First-principles data

crystal  space group  system  experiment  functional  remark  result
Ba2Rh3IrSn4  P-4m2  neutral Ir interstitial, 30-atom cell  -  GAM  -  mean density of states in a window of roughly ±0.4 eV centred on EF 0.601 states/eV per atom
NaLi2LaP2  P-3m1  (11-20) surface, 10.7 Å film  -  HSE12  -  theoretical direct gap Eg,dir 1.940 eV
Ge4Si11C  Cm  neutral Si vacancy (site 3 of 11), cell size N_atoms = 32  -  DFT (PBEsol)  -  average nearest-neighbor outward relaxation at the defect site 0.083 angstrom; maximum host-atom displacement Δr_max 0.478 angstrom
BaO6Cl2  Fdd2  F substituting for O (site 2 of 3), 1 in 24  -  HSE06 hybrid DFT  -  theoretical largest Eg near the Fermi energy 3.790 eV; theoretical HOMO-LUMO energy gap ΔEHL 2.818 eV; M_tot per cell 1 μ_B; maximum site-projected spin moment 0.236 μ_B
PbCdI4  C2/m  -  -  DD-RSH-CAM  -  theoretical largest Eg near the Fermi energy 3.441 eV; theoretical HOMO-LUMO energy gap ΔEHL 3.441 eV
Ti2WSi2  P4/mbm  neutral W vacancy, relative to the pure elements, supercell of 30 atoms  -  HSE06 hybrid DFT  doubtful: it includes the strain energy of another functional's geometry  E_form 2.92 eV
ScZrTe  P4/nmm  In substituting for Sc, 1 in 8  -  HSE06 hybrid DFT  -  mean density of states in a window of roughly ±0.4 eV centred on EF 0.588 states/eV per atom
Lu2Si2O7  C2/m  -  -  r2SCAN meta-GGA  -  bulk modulus 158 GPa
Nb4Cu3  Cmmm  Hf at the Nb position (15-fold site), 1 out of 16  -  HSE06 hybrid DFT  -  mean density of states in a window of roughly ±0.4 eV centred on EF 0.691 states/eV per atom
CaLaSe2  I41/amd  (001)-oriented surface, film 8.9 angstroms in thickness  -  r2SCAN meta-GGA  -  mean nearest-neighbour distance 2.936 angstrom; distance between the top and bottom atomic planes of the slab 6.364 angstrom; minimum nearest-neighbour distance 2.820 angstrom
CrRh2Te4  C2/m  (001) surface, 11.8 Å film  -  r2SCAN meta-GGA  -  mean density of states in a window of roughly ±0.2 eV centred on EF 0.607 states/eV per atom; spin polarization P close to the Fermi level 21.66 %; maximum site-projected spin moment 3.231 μ_B
CrAu3  I4/mmm  -  -  HSE06 hybrid DFT  -  mean density of states in a window of roughly ±0.4 eV centred on EF 0.202 states/eV per atom; maximum site-projected spin moment 4.086 μ_B
LiAs  P21/c  -  -  r2SCAN meta-GGA  -  theoretical largest Eg near the Fermi energy 0.735 eV; theoretical HOMO-LUMO energy gap ΔEHL 0.735 eV
CuS2  R-3m  (10-10) surface, 8.4 Å film  -  DFT (PBEsol)  doubtful: the cells may differ in a second way, such as a distortion that only some of them made, so their differences needn't come from the stated change  mean density of states in a window of roughly ±0.2 eV centred on EF 0.336 states/eV per atom
Cd3S2Te  Fdd2  (010) surface, 19.2 Å film  -  r2SCAN meta-GGA  -  E_vac − E_CBM 4.39 eV
MgCd2Hf3N6  P31m  -  -  DFT (PBEsol)  -  cell volume per atom 13.1 A^3/atom
Co2Ga2Ge  P-3m1  -  -  WC  -  mean density of states in a window of roughly ±0.2 eV centred on EF 0.662 states/eV per atom
half-Heusler YbPtSb  -  -  -  DFT (PBEsol)  -  mean density of states in a window of roughly ±0.4 eV centred on EF 5.484 states/eV per atom
L10 NiFe  P4/mmm  Pb substituting for Ni, 1 in 16  -  r2SCAN+rVV10  -  mean density of states in a window of roughly ±0.4 eV centred on EF 0.605 states/eV per atom; spin polarization P close to the Fermi level -51.35 %; maximum site-projected spin moment 2.953 μ_B
MoRu6  -  slab cut parallel to the (001) plane, slab thickness ca. 12 Å, Miller indices {210} in the underlying cubic lattice, Ni substitution at the outermost Ru positions  -  N12  -  work function φ 4.18 eV
PbSnSe2  P4/nmm  -  -  r2SCAN meta-GGA  -  heat of formation -0.54 eV/atom
NbWS4  R3m  neutral antisite W on the Nb sublattice (site 2 of 2), cell size N_atoms = 36  -  GFN1-xTB (tight binding)  -  mean density of states in a window of roughly ±0.4 eV centred on EF 0.481 states/eV per atom
ScHf2Rh4Zn  R-3m  (10-10)-oriented surface, film 6.4 angstroms in thickness  -  r2SCAN meta-GGA  -  work function φ 3.73 eV
YNi3AlB  P6/mmm  neutral antisite Al on the Y sublattice (next to 6 B, 12 Ni and 2 Y), cell size N_atoms = 36  -  HSE03  -  mean density of states in a window of roughly ±0.4 eV centred on EF 0.441 states/eV per atom
ordered CsYS1.5Te0.5  P3m1  -  -  DFT (PBEsol)  -  theoretical energy band gap 0.77 eV
Mo3VTe8  P-6m2  Sb at the Te position (site 3 of 4), 1 out of 24  -  rVV10  doubtful: the moment doesn't fit the electron count, so bands are partly filled on this k-mesh  M_tot per cell 2.759 μ_B; maximum site-projected spin moment 1.011 μ_B
Cu2CdSnS4  Fmm2  -  Cu2CdSnS4 (tetragonal, I-42m): band gap = 1.39 eV  r2SCAN meta-GGA  -  theoretical energy band gap 0.31 eV
Al6P5As  C222  Cd at the Al position (next to 1 As and 3 P), 1 out of 24  -  MACE-MPA-0 (machine-learned potential)  -  substitutional energy 1.21 eV
ordered Hf0.75Zr0.25Se1.5Te0.5  Cm  2D slab, 1L nanosheet  -  PET-OMat-S (machine-learned potential)  doubtful: it includes the strain energy of another functional's geometry  heat of formation -1.22 eV/atom
ZrTi2Pd3GeSi2  Cm  -  -  WC  -  directionally averaged hole effective mass (harmonic mean) 0.795 m0
SrNiCu2  R3m  neutral interstitial C, cell size N_atoms = 32  -  r2SCAN+rVV10  -  mean density of states in a window of roughly ±0.4 eV centred on EF 0.498 states/eV per atom
MnIr4  I4/m  -  -  DFT (PBEsol)  not the ground state  elastic stiffness c13 208.3 GPa; elastic stiffness c33 493.3 GPa; elastic stiffness c44 255.6 GPa; maximum site-projected spin moment 2.086 μ_B; VRH Poisson's ratio 0.222; longitudinal acoustic velocity (polycrystalline average) 5.376 km s⁻¹